Computed values

Compound & Symmetry & System & Method & Total spin magnetic moment of the cell [μB] & Largest local magnetic moment (spin contribution) [μB] \\
\hline
InGa$_{2}$AlO$_{6}$ & #146 & Cd$_{In}$ center, 1 out of 4 & GGA-PBEsol & 1 & 0.127 \\